Calculated properties

| compound | space group | system | method | remark | substitutional energy [eV] |
|---|---|---|---|---|---|
| ordered W0.5Mo0.5Se2 | #187 | point defect Sb_{W}, 1 in 4 | r²SCAN+D3(BJ) | - | 4.6 |
| Ti3SeS2 | #187 | point defect Mn_{Ti} (next to 3 S and 3 Se), 1 in 12 | AM05 | doubtful: it includes the strain energy of another functional's geometry | 2.5 |
| ordered Sn0.25Si0.75 | #115 | point defect In_{Sn}, 1 in 8 | PBEsol | doubtful: it includes the strain energy of another functional's geometry | 0.5 |
| Hf3Ti3C2N4 | Cm | Sn substituting for Ti (next to 1 C and 5 N), 1 in 9 | r²SCAN | - | 6.2 |
| ordered Cd0.5Hg0.5S | #156 | point defect P_{S} (next to 1 Cd and 3 Hg), 1 in 18 | LDA | doubtful: it includes the strain energy of another functional's geometry | 1.7 |
| Ba2ScTaO6 | #123 | point defect Cl_{O} (next to 1 Ta), 1 in 24 | MACE-MPA-0 (machine-learned potential) | - | 3.0 |
| MoSiC2 | #156 | point defect Al_{Si} (site 2 of 2), 1 in 8 | PBE | - | 0.6 |
| ordered SnSe0.5S1.5 | #166 | point defect Te_{S}, 1 in 12 | PET-OMat-S (machine-learned potential) | - | 0.6 |